Calculated properties

Within r²SCAN+rVV10, AgSn₂Sb₃ [Cc] is found to have a bulk modulus K of 47 GPa.

BiSbO₄ [Pnna] was studied in DFT-HSE06, where its magnetic moment equals 0.00 μ_B/atom.